{"formula": "diamond cubic silicon", "sg": "Fd-3m, #227", "case": "defect pair of substitutional indium and substitutional tin (In_Si–Sn_Si), net spin 1 μB at charge 0 and 0 μB at charge -1", "xc": "HSE06 + one-dimensional multiphonon theory", "remark": "the pair isn't bound at some charges; from an extrapolated curve; other routes probably dominate; such values missed their lab check badly, and real capture can be far faster", "direct MPE hole capture cross section at 450 K (initial charge -1) [cm²]": 1.7e-14, "direct multiphonon hole capture coefficient at room temperature for the defect in charge state -1 [cm³/s]": 1.5e-07, "Ea(σp) near 300 K, q = -1 before capture [eV]": 0.04}
{"formula": "bare tetragonal SrTiO3(001), SrO-ended", "case": "ordered monolayer of the phosphonic acid C10H6F17O3P (R-PO(OH)2 → RPO3H* + H*, R = 1H,1H,2H,2H-perfluorodecyl, H* on a surface anion), 1.65 molecules per nm², 1 per cell", "xc": "rev-vdW-DF2", "remark": "protons moved, so the layer isn't quite the equation's product", "no. of gauche bonds in tails [per cell]": 1, "mean count of surface attachment bonds [per molecule]": 5, "mean molecule–substrate oxygen–strontium bond distance [Å]": 2.58}
{"formula": "GaAl3P4", "sg": "P-43m", "case": "Nb on Al's site, an ordered alloy", "xc": "DD-RSH-CAM", "most positive thermodynamically stable charge state [e]": 2, "lowest thermodynamically stable charge state [e]": 0.00}
{"formula": "protolysis reaction TaBr5(g) + CH3CH(CH3)OH(g) → Ta(CH3CH(CH3)O)Br4(g) + HBr(g)", "xc": "ωB97X-D3(BJ)", "S(products) − S(reactants) at 298 K and 1 bar [J/(mol K)]": -13.0, "zero-point energy correction to the reaction enthalpy [kJ/mol]": -10.9}
{"formula": "GaP (F-43m) with Zn on 3.12% of the Ga sites (7.7×10²⁰ cm⁻³)", "case": "periodic array of neutral dopants, at the undoped r2SCAN lattice, no spin-orbit coupling", "xc": "DFT (r2SCAN)", "remark": "not checked against measurements", "E_VBM − EF [eV]": 0.208, "CBM position above EF [eV]": 2.030}
{"formula": "rutile GeO2", "sg": "P42/mnm", "case": "W on Ge's site, net spin 1 μB at charge +1 and 2 μB at charge 0", "xc": "DFT (r2SCAN)", "remark": "one charge would lose its carrier to a band; this method missed its lab check", "charge-state transition level (1+/0) referenced to the VBM [eV]": 2.61, "charge-state transition level (1+/0) under the CBM [eV]": -0.11}
{"formula": "bixbyite indium oxide", "sg": "Ia-3, #206", "case": "phosphorus-for-oxygen substitution (P_O), charge +2, spin 1/2, about C1 symmetry, nucleus: P with 1 O at 1.61 Å and 3 In at 2.36 to 2.74 Å, part of the defect and with the most spin", "xc": "DD-PBE0 on HSE06 geometries", "remark": "this charge is never the stable one", "spin-up minus spin-down electron count in the atom's Voronoi cell [electrons]": 0.599}
{"formula": "near-interface Ga_Hf in an a-HfO2/a-InGaZn4O7 stack", "case": "1.2 Å into the amorphous HfO2 from interface 2, at a site bonded to 6 O", "xc": "TASK", "remark": "one site in one model; a metastable level in HSE06; not converged with the cell's size; the same calculation in HSE06 missed its lab check", "(0/-1) charge transition level above the VBM of amorphous InGaZn4O7 [eV]": 0.26}